monoclinic HfO2 [P21/c], interstitial Zr, in the lowest form on its migration path
functional: r²SCAN
remark: a rival form or path lies close; not checked against measurements
V_rel (q = +2, E_F = VBM): 11.2 Å^3
Ω_rel for q = +2 with E_F at the conduction-band minimum: 12.9 Å^3

amorphous InGaZnO4 with a low mass density of 5.24 g cm⁻³, Zn atom (neighbours O at 1.82, 1.94 and 1.97 Å; nearest metal Ga at 2.67 Å; 1.77 Å from the defect) at an O vacancy (charge +2; the missing O was bonded to 1 Ga and 3 Zn; nearest metals Zn at 1.8 Å, Ga at 2.0 Å, Zn at 2.8 Å, Zn at 2.8 Å and In at 3.5 Å)
functional: HSE06 on r2SCAN geometries
remark: such values missed their lab check; a learned potential made the glass; includes a lasting rearrangement of the glass
C_Q(⁶⁷Zn): 49.7 MHz
electric-field-gradient (EFG) asymmetry η: 0.73